Computed values

With DFT-PBEsol, we obtain for diffusion of O along the boundary of a Σ7 (321)[$\bar{1}$11] symmetric tilt bicrystal of fcc Rh (remark: the same calculation in r2SCAN missed its lab check) an E$_m$ of interstitial O along [$\bar{1}$11] of 0.64 eV and an E$_m$ of interstitial O along [1$\bar{4}$5] of 1.00 eV.